At the r2SCAN level, rutile TiO2 in P42/mnm (+1% biaxial strain in the (001) plane, other dimensions held) shows an energy relative to the unstrained cell of 3.062 meV/atom and a mean in-plane stress, positive in tension of 4.586 GPa.

At the PBE level, O2Si in P6_322 (under biaxial strain of +1.5% in the (11-20) plane, other dimensions fixed) shows an energy relative to the unstrained cell of 4.041 meV/atom and a mean in-plane stress, positive in tension of 2.649 GPa.

At the PET-MAD-S 1.6 (machine-learned potential) level, In4GaP3Sb2 in R3m (-1.5% biaxial strain in the (0001) plane) shows an energy relative to the unstrained cell of 4.290 meV/atom and a mean in-plane stress, positive in tension of -1.623 GPa.

At the PBEsol level, GaInP2 in P3m1 (shear strain of +4.5% between the [11-20] and [1-100] directions) shows an energy relative to the unstrained cell of 5.612 meV/atom and a shear stress of 1.762 GPa.

At the PBE level, CdZnSnO4 in Pmma (+1.6% biaxial strain in the (001) plane, other dimensions held) shows an energy relative to the unstrained cell of 5.700 meV/atom and a mean in-plane stress, positive in tension of 4.355 GPa.

At the PBEsol level, AlGaInSb3 in P3m1 (+1.2% uniaxial strain parallel to [11-20]) shows an energy relative to the unstrained cell of 0.674 meV/atom and a uniaxial stress, positive in tension of 0.699 GPa.

At the CHGNet 0.3.0+D3(BJ) (machine-learned potential) level, BaSrTi2O6 in P4/mmm (+3% biaxial strain in the (001) plane) shows an energy relative to the unstrained cell of 19.85 meV/atom and a mean in-plane stress, positive in tension of 8.287 GPa.

At the PBE level, As2In4PSb in Amm2 (under uniaxial strain of +1.6% in the [010] direction, other dimensions fixed) shows an energy relative to the unstrained cell of 2.021 meV/atom and a uniaxial stress, positive in tension of 1.311 GPa.

According to PBE+D3, rhombohedral Sb in R-3m (under biaxial strain of +2.4% in the (0001) plane) has an energy relative to the unstrained cell of 10.98 meV/atom and a mean in-plane stress, positive in tension of 2.267 GPa.

At the EAM (force field) level, Co3Fe5 in Im-3m (under biaxial strain of -1.5% in the (111) plane) shows an energy relative to the unstrained cell of 6.563 meV/atom and a mean in-plane stress, positive in tension of -6.262 GPa.

According to PET-OMAD-S (machine-learned potential), AsNb2P in Imm2 (under biaxial strain of -1.5% in the (001) plane) has an energy relative to the unstrained cell of 6.712 meV/atom and a mean in-plane stress, positive in tension of -4.392 GPa.

At the PBE level, a freestanding sheet of Se2W (in-plane strain: +1%, biaxial) shows an energy relative to the unstrained cell of 2.756 meV/atom and a mean in-plane stress, positive in tension of 1.363 N/m.

At the MACE-MPA-0 (machine-learned potential) level, CdHgSe2Te2Zn2 in Cmm2 (shear strain of +4.5% between the [010] and [100] directions) shows an energy relative to the unstrained cell of 1.811 meV/atom and a shear stress of 0.430 GPa.

At the PBE level, wurtzite ZnSe in P63mc (+0.75% biaxial strain in the (0001) plane) shows an energy relative to the unstrained cell of 1.183 meV/atom and a mean in-plane stress, positive in tension of 0.992 GPa.

According to PBEsol, Al2As5In3 in Cm (under biaxial strain of +1.5% in the (001) plane) has an energy relative to the unstrained cell of 3.634 meV/atom and a mean in-plane stress, positive in tension of 1.485 GPa.

At the PBE level, Pb2S3Sn in Immm (under biaxial strain of +4.5% in the (001) plane, other dimensions fixed) shows an energy relative to the unstrained cell of 37.91 meV/atom and a mean in-plane stress, positive in tension of 4.596 GPa.

According to PBE, HfTiO4 in I-4m2 (+2% uniaxial strain along [001]) has an energy relative to the unstrained cell of 2.043 meV/atom and a uniaxial stress, positive in tension of 2.464 GPa.

At the MACE-MPA-0 (machine-learned potential) level, Cd2SnGeO6 in R3 (+2.4% biaxial strain in the (0001) plane, other dimensions held) shows an energy relative to the unstrained cell of 16.11 meV/atom and a mean in-plane stress, positive in tension of 8.035 GPa.

At the PET-OMat-S (machine-learned potential) level, Ba3Cs2Sr3 in R3m (-2% uniaxial strain parallel to [0001]) shows an energy relative to the unstrained cell of 1.478 meV/atom and a uniaxial stress, positive in tension of -0.357 GPa.

According to Tersoff (force field), GeSi3 in P-4m2 (under biaxial strain of -1% in the (100) plane) has an energy relative to the unstrained cell of 2.548 meV/atom and a mean in-plane stress, positive in tension of -2.006 GPa.

According to PET-OMat-S (machine-learned potential), Fe2O6PbSn in R3 (shear strain of +2.25% between the [1-100] and [11-20] directions) has an energy relative to the unstrained cell of 1.200 meV/atom and a shear stress of 1.385 GPa.

According to PET-OMat-S (machine-learned potential), Ca2Cu in Pnma (+3.6% uniaxial strain parallel to [100]) has an energy relative to the unstrained cell of 3.158 meV/atom and a uniaxial stress, positive in tension of 0.923 GPa.

At the PET-MAD-S 1.6 (machine-learned potential) level, AsIn4P2Sb in R3m (under biaxial strain of +1.6% in the (0001) plane) shows an energy relative to the unstrained cell of 4.922 meV/atom and a mean in-plane stress, positive in tension of 1.712 GPa.

According to PET-OMat-S (machine-learned potential), Ca2Cu6P5 in I4/mmm (under biaxial strain of -1% in the (001) plane) has an energy relative to the unstrained cell of 1.292 meV/atom and a mean in-plane stress, positive in tension of -1.399 GPa.

According to PET-OMAD-S (machine-learned potential), GeSi5 in P3m1 (under biaxial strain of +2% in the (0001) plane, other dimensions fixed) has an energy relative to the unstrained cell of 10.20 meV/atom and a mean in-plane stress, positive in tension of 3.896 GPa.

According to PET-MAD-S 1.6 (machine-learned potential), GaIn5N6 in P3m1 (under biaxial strain of +3% in the (11-20) plane, other dimensions fixed) has an energy relative to the unstrained cell of 26.11 meV/atom and a mean in-plane stress, positive in tension of 8.812 GPa.

At the PBEsol level, CeGa6Pd in P4/mmm (under biaxial strain of -2% in the (100) plane) shows an energy relative to the unstrained cell of 6.754 meV/atom and a mean in-plane stress, positive in tension of -3.094 GPa.

At the SevenNet-l3i5 (machine-learned potential) level, C5Ta4Zr in R-3m (under biaxial strain of -3% in the (0001) plane, other dimensions fixed) shows an energy relative to the unstrained cell of 46.87 meV/atom and a mean in-plane stress, positive in tension of -23.02 GPa.

At the SevenNet-l3i5 (machine-learned potential) level, tetragonal O3PbTi (under uniaxial strain of +3.6% in the [001] direction, other dimensions fixed) shows an energy relative to the unstrained cell of 2.588 meV/atom and a uniaxial stress, positive in tension of 1.602 GPa.

According to PBE, LaO3Y in P3m1 (under biaxial strain of +2.4% in the (0001) plane, other dimensions fixed) has an energy relative to the unstrained cell of 16.59 meV/atom and a mean in-plane stress, positive in tension of 7.141 GPa.

At the PBEsol level, B8N7P in Pm (+1.6% uniaxial strain parallel to [010]) shows an energy relative to the unstrained cell of 3.567 meV/atom and a uniaxial stress, positive in tension of 11.14 GPa.

According to PBE+D3(BJ), Mo4S5Te3 in Pm (+1% uniaxial strain parallel to [010]) has an energy relative to the unstrained cell of 0.966 meV/atom and a uniaxial stress, positive in tension of 1.706 GPa.